PdCoN3 (R3c) by PET-OMAD-S (machine-learned potential) -> softest optical mode frequency at q = 0 (negative if unstable) 197.0 cm-1
Al5Pt (P-3m1) by MACE-MPA-0 (machine-learned potential) -> softest optical mode frequency at q = 0 (negative if unstable) 59.29 cm-1
Ag2SrSiO3Se (P1) by MACE-MPA-0+D3(BJ) (machine-learned potential) -> softest optical mode frequency at q = 0 (negative if unstable) 49.63 cm-1
NbHf4N4 (I4/m) by DFT-PBEsol -> softest optical mode frequency at q = 0 (negative if unstable) 128.3 cm-1
Mn4WTi (F-43m) by MACE-MPA-0 (machine-learned potential) -> softest optical mode frequency at q = 0 (negative if unstable) 78.32 cm-1
In2HoO4Cl (P4/mmm) by SevenNet-0 (machine-learned potential) -> softest optical mode frequency at q = 0 (negative if unstable) -116.8 cm-1
C18H10Cl2N2O4 (P21/c), pressurized to 6 GPa by PET-MAD-S 1.6+D3(BJ) (machine-learned potential) -> softest optical mode frequency at q = 0 (negative if unstable) 60.32 cm-1
GaHf6N (R-3) by MACE-MPA-0 (machine-learned potential) -> softest optical mode frequency at q = 0 (negative if unstable) 37.45 cm-1
LaHfP2 (R-3m) by PET-MAD-S 1.6 (machine-learned potential) -> softest optical mode frequency at q = 0 (negative if unstable) 96.93 cm-1
ordered Mg0.6Hg0.4S0.2Te0.8 (R3m) by PET-OMat-S (machine-learned potential) -> softest optical mode frequency at q = 0 (negative if unstable) 16.40 cm-1
CdNi2Sc (Fm-3m) by SevenNet-l3i5 (machine-learned potential) -> softest optical mode frequency at q = 0 (negative if unstable) 86.39 cm-1
ordered HgS0.4Te0.6 (I-4m2) by Stillinger-Weber (force field) -> softest optical mode frequency at q = 0 (negative if unstable) 32.13 cm-1